First-principles data

ordered BaS0.25Se0.75 in P4/mmm, tetragonal was studied in BLYP, where its lowest ω_opt(Γ) (< 0 if imaginary) equals 40.48 cm^-1. TiCr5 in C2/m was studied in DFT-PBEsol, where its volume per atom equals 12 Å³ per atom. barium aluminum niobate in Fm-3m, cubic (under 6 GPa pressure) was studied in HISS+SOC, where its calculated VBM–CBM gap equals 5.3 eV. Within DFT-r2SCAN, Pb3SnS4 in R-3m, rhombohedral (under 6 GPa pressure) is found to have a relative volume variation of -8.355 %. Within ωB97X, SrOBr in C2/m, monoclinic (using the CaOBr cell parameters) is found to have a calculated VBM–CBM gap of 10.0 eV. Within DFT-r2SCAN, LaAuSi in Pmmm, orthorhombic (using the LaZnSi cell parameters) is found to have an electronic density of states near the Fermi level (within about 0.2 eV) of 0.483 states/eV per atom, an unscreened plasma energy averaged over polarisation directions of 3.746 eV and a directionally averaged resistivity–mean free path product of 19.04 10⁻¹⁶ Ω m². CaLa3 in P-6m2, hexagonal was studied in AM05, where its electronic density of states near the Fermi level (within about 0.2 eV) equals 1.675 states/eV per atom. Mg2CdHg4S7 in R3m was studied in DFT-HSE06 (remark: without LO-TO splitting), where its highest phonon wavenumber at q = 0 (without LO–TO splitting) equals 384 cm^-1. In2Ga3P2Sb3 in R3m, rhombohedral was studied in DFT-HSE06 (remark: doubtful: it includes the strain energy of another functional's geometry), where its E_form equals -0.2 eV/atom. Within DFT-r2SCAN, Mn3Pd2PtNi6 in C2/m, monoclinic is found to have a magnetization M of 1.4 μB/atom. Be2Sn2P3Bi in C2 was studied in DFT-HSE06, where its calculated VBM–CBM gap equals 0.7 eV. Within DFT-PBEsol, Hf2NSe in R3m, rhombohedral is found to have an electronic density of states near the Fermi level (within about 0.2 eV) of 0.560 states/eV per atom, an average Fermi velocity of 4.815 10⁵ m/s, a Hill shear modulus of 89.78 GPa, a Hill Young's modulus EH of 230.3 GPa, a C11 of 274.1 GPa and a C12 of 95.86 GPa. Within PET-MAD-S 1.6 (machine-learned potential), Cd4LaY in F-43m is found to have an E_form of -0.4 eV/atom. Within DFT-HSE06, Al4N3P in P3m1, trigonal (under 9 GPa pressure) is found to have an electronic density of states near the Fermi level (within about 0.2 eV) of 0.017 states/eV per atom. Within DFT (LDA), MgCu2In2S5 in Cm, monoclinic (+3% isotropic strain within the (010) plane) is found to have a calculated VBM–CBM gap of 0.0 eV. NiAs-type aluminum phosphide in P63/mmc, hexagonal (under 2 GPa pressure) was studied in DFT-HSE06, where its lowest ω_opt(Γ) (< 0 if imaginary) equals 193.1 cm^-1. Within DFT-HSE06, Na2MnSnCl6 in R3, rhombohedral is found to have an E_form of -1.6 eV/atom. Within DFT-PBEsol, ZrCuSn in P63mc is found to have a C33 of 165.4 GPa, a C44 of 80.64 GPa, an unscreened plasma energy averaged over polarisation directions of 2.756 eV, a ħω_p,ab of 1.761 eV, a Drude plasma energy ħω_p along the c axis of 4.074 eV and a directionally averaged resistivity–mean free path product of 24.00 10⁻¹⁶ Ω m². TaNbPt2Pd8 in C2/m was studied in DFT-r2SCAN, where its lattice parameter along the a axis equals 7.870 Å, its lattice parameter b equals 7.950 Å, its unit-cell edge length c equals 6.179 Å, its volumetric mass density equals 13.73 g/cc, its average nearest-neighbor distance ⟨dNN⟩ equals 2.734 Å and its β (conventional cell) equals 108.6 deg. ordered CdGa0.5Al0.5 in C2/m, monoclinic was studied in r²SCAN+SOC, where its E_form equals 0.1 eV/atom. Within HSE12s, GaGe in P4/nmm (on the lattice of SnGe) is found to have a calculated VBM–CBM gap of 0.0 eV. Within vdW-DF-cx, Ba3Ti2S7 in I4/mmm, tetragonal (using the Ba3Hf2S7 cell parameters) is found to have an electronic density of states near the Fermi level (within about 0.4 eV) of 0.269 states/eV per atom. AgCuZnSnTe4 in I-4, tetragonal was studied in DFT (LDA) (remark: without LO-TO splitting), where its highest phonon wavenumber at q = 0 (without LO–TO splitting) equals 198 cm^-1. TiV2C2N in C2, monoclinic was studied in DFT-HSE06, where its electronic density of states near the Fermi level (within about 0.4 eV) equals 0.389 states/eV per atom and its E_mix (ref. Ti3C2N and V3C2N, both Immm) equals 19.89 meV atom⁻¹. Within DFT-PBEsol, zinc aluminum selenide in I-42m, tetragonal is found to have a lowest ω_opt(Γ) (< 0 if imaginary) of 84.85 cm^-1, a direction-averaged lattice contribution to the thermal conductivity at room temperature of 8.053 W/mK, a κph(300 K) perpendicular to the c axis of 8.725 W/mK, a lattice contribution to the c-axis thermal conductivity at room temperature of 6.709 W/mK and a directionally averaged lattice thermal conductivity at room temperature without isotope scattering of 8.383 W/mK. YScAl2N4 in C2/m, monoclinic (+4.5% isotropic strain within the (001) plane) was studied in RS-DDH, where its calculated smallest valence-to-conduction band gap at the same k-point equals 2.376 eV. Sr3Ca2ZnN3Cl3 in Cm, monoclinic was studied in vdW-DF-cx, where its volume per atom equals 20 Å³ per atom. Within DFT-r2SCAN, Ra3Sr3S2O4 in P-1, triclinic is found to have a volumetric mass density of 6.043 g/cc, an average nearest-neighbor distance ⟨dNN⟩ of 2.637 Å, a lattice parameter along the a axis of 6.930 Å, a lattice parameter b of 7.051 Å, a unit-cell edge length c of 7.159 Å and an average distance from S to its 6 nearest neighbors of 3.070 Å. Within AM05, Mn2CoRu3Sn2 in Fmmm, orthorhombic is found to have an electronic density of states near the Fermi level (within about 0.4 eV) of 0.690 states/eV per atom, a near-EF spin polarization of 44.01 % and a largest atomic spin magnetic moment of 3.261 μ_B. Within DFT-PBEsol, KZn2BO3Br2 in R32, rhombohedral is found to have a compression modulus of 33 GPa. K5AgO2S in P4/mmm (on the lattice of K5AuO2S) was studied in DFT-PBEsol, where its average nearest-neighbor distance ⟨dNN⟩ equals 2.482 Å and its average of the 2 shortest interatomic distances from the Ag site equals 1.988 Å. FeIr2Rh in I-4m2, tetragonal (under 4 GPa pressure) was studied in DFT-r2SCAN, where its volume per atom equals 13 Å³ per atom.